Computed values

Rh(cod)Cp adsorbed on Rh(111) precovered with 5.1 O per nm², 1.57 nm² cell, cod: 1,5-cyclooctadiene | rev-vdW-DF2 | closest C(ads)–Rh(surf) contact: 2.23 Å | longest Rh–C bond in the adsorbed species: 2.39 Å | longest carbon-carbon bond length in the adsorbate: 1.54 Å